DFT results

crystal	space group	system	functional	result	lab value
Ca₃BiI₃	Pm3̄m	-	DFT-HSE06	average volume per atom 37.9 A^3/atom	-
SrMnSeO₆	P312	-	r2SCAN+U, with HSE06's ε∞	static relative permittivity 10.6	-
Ca₂ZnGe₃(0001) surface	P6₃/mmc	-	DFT-r2SCAN	surface energy per unit area 1.10 J m⁻²	-
ordered chalcopyrite zinc tin phosphide	-	-	an optimally tuned hybrid with spin-orbit coupling	calculated band gap 1.62 eV	band gap 1.66 eV (chalcopyrite, at Γ)
Ni5(SO3)4Br2	P-1	-	r2SCAN+U	bulk modulus B 65 GPa	-
CuGa₃As₂Se₂	P4̄m2	-	Boltzmann equation in the hybrid HSE06	relative weight of the Wigner coherence term in κ_lat at room temperature (BTE with the HSE06 hybrid functional) 1.00 %; lattice thermal conductivity anisotropy ratio κ_max/κ_min at room temperature (BTE, HSE06) 1.90; min. principal κL (300 K, BTE, HSE06) 6.09 W/(m K); average phonon broadening relative to mode frequency at room temperature from the BTE with the HSE06 hybrid functional 1.23 %; κl,avg (HSE06, T = 300 K) 9.75 W/(m K)	-
Hf2FeSi2	C2/m	-	r2SCAN, with independent particles	thin-film extinction coefficient (k) at λ = 193 nm 2.13; thin-film refractive index (n) at λ = 193 nm 2.26; layer thickness d (OD = 3, λ = 193 nm) 49 nm	-
hcp Ru	P63/mmc	-	linear response in r2SCAN	EPC constant λ 0.47	electron–phonon coupling constant 0.41 (by McMillan's formula, from Tc with mu* = 0.13)
Nb₃N₂	Immm	temperature: 100	Boltzmann equation in the hybrid HSE06	average phonon broadening relative to mode frequency at 100 K from the BTE with the HSE06 hybrid functional 0.09 %; relative weight of the Wigner coherence term in κ_lat at 100 K (BTE with the HSE06 hybrid functional) 0.02 %	-
Sc₄GeN₃	P6₃/mmc	-	r2SCAN, with independent particles	thin-film extinction coefficient (k) at λ = 365 nm 1.50; thin-film refractive index (n) at λ = 365 nm 2.27	-
Hf₃PSe₃	Pm3̄m	-	r2SCAN+rVV10	bulk modulus B 122 GPa	-
Ta₈Ir	I4/mmm	-	the bands' velocities (r2SCAN, with PBEsol's spin-orbit correction)	ħω_p (r2SCAN, incl. any SOC correction) 5.03 eV	-
Ca₂Hf₇O₁₆	R3̄	gap: HSE06, wavelength: 589, thickness: 500	an independent-particle absorption spectrum (r2SCAN, shifted to HSE06's gap)	calculated absorption onset relative to the band gap 0.23 eV; n(589 nm) 2.04; refractive-index anisotropy at 589 nm 0.028	-
YTiO3F	C2/m	-	DFT-r2SCAN	bulk modulus B 93 GPa	-
BaMg₃TiN₄	Cm	-	DFT-r2SCAN	bulk modulus B 114 GPa	-
Li₄Mg	R3̄m	-	DFT-r2SCAN	magnetic moment per atom 0.00 μB per atom	-